Computed values

As on In's site near the interface of HfO2 on In-terminated InAs(001), 6.7 Å into the InAs from interface 2, the lower cation-terminated (001) face of InAs against HfO2, at a site bonded to 4 As
functional: HSE06
remark: one site in one model; one charge is only metastable; this method missed its lab check
vertical level above valence band of InAs (charge +2 to +1): 0.52 eV
relaxation energy after the vertical transition (charge +2 to +1): 0.20 eV
vertical level above valence band of InAs (charge +1 to +2): 0.09 eV
relaxation energy after the vertical transition (charge +1 to +2): 0.23 eV
mass-weighted displacement ΔQ between the charge states (+2/+1): 2.9 amu^½ Å